Calculated properties

According to r2SCAN+SOC, SnRaCl3F3 in P1 (remark: doubtful: the cell and its end members may not have kept one structure) has an energy of mixing from RaSnF6 and RaSnCl6 in the R-3 structure of 27.29 meV/atom.